DFT results

Formula; Space group; Case; Theory; Remark; Result; experiment
Sc₄CoCu₃; Pmm2; -; r2SCAN; -; "unit cell dimension a 3.305 Å; lattice parameter b 4.264 Å; cell length c 9.730 Å; density ρ 5.200 g cm⁻³; avg. NN distance rNN 2.612 Å"; -
TiIr; P4/mmm; -2.4% uniaxial strain along [001], other dimensions held; WC; -; calculated E_gap 0.00 eV; unstrained TiIr (phase not stated): band gap 0 eV (a metal, no gap)
Ga7AlP4Bi4; R3m; -; PBEsol; -; ΔHf -0.05 eV/atom; -
BeZnTe₂; I-42d; -; TASK; -; hole effective mass mh* harmonically averaged over directions 0.289 m₀; -
VFe₄AlSi₂; R3m; -1.6% uniaxial strain along [0001]; r2SCAN; -; "density of states within about 0.4 eV of the Fermi energy 0.404 states/eV per atom; total energy per atom referenced to zero strain 3.504 meV/atom; uniaxial stress σ (positive in tension) -6.619 GPa"; -
Ag12Al5Sn; P-62m; -; HISS; -; density of states within about 0.4 eV of the Fermi energy 0.251 states/eV per atom; -
TmCsTe₂; R-3m; -; LDA+U; -; calculated E_gap 0.00 eV; -
cubic cesium manganese trichloride; -; -; r2SCAN; -; conduction-band effective mass 0.91 m₀; -
NbZr₂C₂; Immm; -; GAM; -; calculated E_gap 0.00 eV; -
Y₃Au₄As₄; Immm; -; PBEsol; -; density of states within about 0.4 eV of the Fermi energy 0.419 states/eV per atom; -
Ge6SiC; P3m1; -3.6% biaxial strain in the (0001) plane, other dimensions held; N12; -; "density of states within about 0.2 eV of the Fermi energy 0.088 states/eV per atom; total energy per atom referenced to zero strain 34.62 meV/atom; average in-plane stress (σxx + σyy)/2 (tensile > 0) -8.329 GPa"; -
Cs₅LiSbAs; R3m; -; LAK; -; hole effective mass mh* harmonically averaged over directions 1.151 m₀; -
PtAgF6; R-3; started as P-1; PBEsol; -; mean atomic volume 13.8 Å³/atom; -
InB4N5; I-4; -; GFN1-xTB (tight binding); -; conduction-band effective mass 0.69 m₀; -
CdS; R3m; at 6 GPa; r2SCAN; -; hole effective mass mh* harmonically averaged over directions 0.386 m₀; CdS (phase not stated) at ambient pressure: hole mass 0.8 m_e (weighted average)
C₇H₆ClNO₄S; P-1; -1.5% uniaxial strain along [001], other dimensions held; HSE06+D3(BJ); -; calculated E_gap 3.64 eV; -
B₅PAs₃Sb; R3m; +1% biaxial strain in the (0001) plane, other dimensions held; HSE06; -; calculated minimum direct energy gap 2.138 eV; -
hcp indium metal; -; -; M06-SX; -; calculated E_gap 0.00 eV; In (I4/mmm): band gap 0 eV (a metal, no gap)
Hg2GeSiAs4; Fmm2; -; PBEsol; doubtful: it relaxed to a cell whose proportions differ from the given one's by over 8%; calculated E_gap 0.00 eV; -
Ta2VSnSe8; P3m1; -1% uniaxial strain along [11-20]; BEEF-vdW; -; magnetic moment 0.09 μB per atom; -
BaIn₂; Imma; -; HISS; -; calculated E_gap 0.00 eV; -
MnCu₁₄Ge; P4/mmm; -; r2SCAN; -; magnetic moment 0.27 μB per atom; -
Ga₂Si₂O₇; C2/m; -; GW (G0W0 from HSE06); -; calculated E_gap 6.94 eV; -
WCu₇; Fm-3m; -; EAM (force field); -; mean atomic volume 12.3 Å³/atom; -
Sr₂BiTaO₆; Fm-3m; on the lattice of Ba2BiTaO6; r2SCAN; -; hole effective mass mh* harmonically averaged over directions 0.355 m₀; -
Ga₄AsBi₃; R3m; -; PBEsol; -; mean atomic volume 29.4 Å³/atom; -
Ga₂AlAsN₂; C222₁; -; r2SCAN; -; conduction-band effective mass 0.15 m₀; -
Cd₂HgTe₃; P3m1; -; r2SCAN; -; mean atomic volume 35.4 Å³/atom; -
Ca₅Pb₄Al; P4/mmm; at 0.5 GPa; HSE06; -; density of states within about 0.2 eV of the Fermi energy 0.323 states/eV per atom; -
NaLiGeTeO₆; R3; +2% biaxial strain in the (0001) plane; PBE0; -; calculated E_gap 5.49 eV; -
Cu₄Al₂InBS₈; C2; -1% biaxial strain in the (001) plane; r2SCAN; -; calculated E_gap 1.79 eV; -
La₂AgSi; Fm-3m; -; PBEsol; -; "c44 27.25 GPa; Poisson's ratio (Hill) 0.359; polycrystalline longitudinal elastic wave velocity vl 3.665 km/s; aggregate shear-wave velocity VS 1.718 km/s; Debye temperature ΘD from the average sound velocity 195.8 K"; -